Computed values

r2SCAN predicts that tetragonal AuLa2Ni3Sb4 [P-4m2, no. 115] has a real relative permittivity (n² − k²) at 633 nm of 0.68 and an imaginary dielectric function ε2(633 nm) of 18.

r2SCAN gives monoclinic AuCa2Sn2 [C2/m, no. 12] a real relative permittivity (n² − k²) at 633 nm of 7.1 and an imaginary dielectric function ε2(633 nm) of 22.

r2SCAN predicts that tetragonal Cu3MgPd4 [P4/mmm, no. 123] has a real relative permittivity (n² − k²) at 633 nm of -9.3 and an imaginary dielectric function ε2(633 nm) of 20.

r2SCAN gives tetragonal Cu4MgSi3Sr2 [P-4m2, no. 115] a real relative permittivity (n² − k²) at 633 nm of -5.1 and an imaginary dielectric function ε2(633 nm) of 10.

r2SCAN gives orthorhombic Rh6SiZn5 [Immm, no. 71] a real relative permittivity (n² − k²) at 633 nm of 0.48 and an imaginary dielectric function ε2(633 nm) of 15.

r2SCAN gives orthorhombic InMg3Pt [Pmmn, no. 59] a real relative permittivity (n² − k²) at 633 nm of -15 and an imaginary dielectric function ε2(633 nm) of 15.

r2SCAN predicts that tetragonal MnZnZr2 [P4/mmm, no. 123] has a real relative permittivity (n² − k²) at 633 nm of -0.05 and an imaginary dielectric function ε2(633 nm) of 18.

r2SCAN predicts that tetragonal In2Pt9Ti [P4/mmm, no. 123] has a real relative permittivity (n² − k²) at 633 nm of 5.9 and an imaginary dielectric function ε2(633 nm) of 43.

r2SCAN gives Ca2AuZn2P3 [P63/mmc] a real relative permittivity (n² − k²) at 633 nm of 14 and an imaginary dielectric function ε2(633 nm) of 2.2.

r2SCAN predicts that Ca6AgIn2 [P42/mnm] has a real relative permittivity (n² − k²) at 633 nm of -12 and an imaginary dielectric function ε2(633 nm) of 13.

r²SCAN+rVV10 predicts that Cs2TlTeSe [P21/m] has a real relative permittivity (n² − k²) at 633 nm of 5.0 and an imaginary dielectric function ε2(633 nm) of 1.5.

r2SCAN predicts that monoclinic Nb2PdRh2 [C2/m, no. 12] has a real relative permittivity (n² − k²) at 633 nm of 0.22 and an imaginary dielectric function ε2(633 nm) of 32.

r2SCAN gives orthorhombic AgPt2Sr2 [Immm, no. 71] a real relative permittivity (n² − k²) at 633 nm of 1.3 and an imaginary dielectric function ε2(633 nm) of 13.

r2SCAN predicts that monoclinic AuPdY2 [P21/m, no. 11] has a real relative permittivity (n² − k²) at 633 nm of -5.5 and an imaginary dielectric function ε2(633 nm) of 10.

r2SCAN gives orthorhombic Co3Ir [Pmm2, no. 25] a real relative permittivity (n² − k²) at 633 nm of -8.8 and an imaginary dielectric function ε2(633 nm) of 37.

r²SCAN+rVV10 predicts that tetragonal Br2Cl4K2Rh [I4/mmm, no. 139] has a real relative permittivity (n² − k²) at 633 nm of 4.7 and an imaginary dielectric function ε2(633 nm) of 0.28.

r2SCAN gives tetragonal yttrium dicarbide [I4/mmm, no. 139] a real relative permittivity (n² − k²) at 633 nm of -8.6 and an imaginary dielectric function ε2(633 nm) of 0.79.

r2SCAN predicts that HfCoRhSn [F-43m] has a real relative permittivity (n² − k²) at 633 nm of 22 and an imaginary dielectric function ε2(633 nm) of 19.

r2SCAN gives hexagonal CdGaSm [P-62m, no. 189] a real relative permittivity (n² − k²) at 633 nm of 7.3 and an imaginary dielectric function ε2(633 nm) of 25.

r2SCAN gives Co2FeSi [P4/mmm] a real relative permittivity (n² − k²) at 633 nm of 9.4 and an imaginary dielectric function ε2(633 nm) of 18.

r2SCAN gives orthorhombic AlGaIr [Pnma, no. 62] a real relative permittivity (n² − k²) at 633 nm of 12 and an imaginary dielectric function ε2(633 nm) of 11.

r2SCAN gives Hf8C4N [R-3m] a real relative permittivity (n² − k²) at 633 nm of 2.3 and an imaginary dielectric function ε2(633 nm) of 16.

r2SCAN gives orthorhombic Ga2GePdSr [Cmcm, no. 63] a real relative permittivity (n² − k²) at 633 nm of -0.92 and an imaginary dielectric function ε2(633 nm) of 16.

r2SCAN gives BaRh6SiSb3 [P-6m2] a real relative permittivity (n² − k²) at 633 nm of 4.0 and an imaginary dielectric function ε2(633 nm) of 21.

r²SCAN+rVV10 gives monoclinic Se2SnTeY4 [P2/m, no. 10] a real relative permittivity (n² − k²) at 633 nm of 3.8 and an imaginary dielectric function ε2(633 nm) of 8.1.

r2SCAN predicts that cubic CRh6Sc2 [Fm-3m, no. 225] has a real relative permittivity (n² − k²) at 633 nm of 6.8 and an imaginary dielectric function ε2(633 nm) of 21.

r2SCAN gives trigonal Ga2Ni4Ti3 [P-3m1, no. 164] a real relative permittivity (n² − k²) at 633 nm of 8.3 and an imaginary dielectric function ε2(633 nm) of 17.

r2SCAN predicts that tetragonal Al4Cu [I4/m, no. 87] has a real relative permittivity (n² − k²) at 633 nm of -22 and an imaginary dielectric function ε2(633 nm) of 24.

r2SCAN predicts that monoclinic Au6CaIn2 [C2/m, no. 12] has a real relative permittivity (n² − k²) at 633 nm of -16 and an imaginary dielectric function ε2(633 nm) of 22.

r2SCAN gives orthorhombic HfScSi4 [Amm2, no. 38] a real relative permittivity (n² − k²) at 633 nm of 5.1 and an imaginary dielectric function ε2(633 nm) of 25.

r2SCAN predicts that orthorhombic As2Sc3 [Pnma, no. 62] has a real relative permittivity (n² − k²) at 633 nm of 5.7 and an imaginary dielectric function ε2(633 nm) of 6.2.

r2SCAN gives LaIrGe [P63/mmc] a real relative permittivity (n² − k²) at 633 nm of -0.60 and an imaginary dielectric function ε2(633 nm) of 14.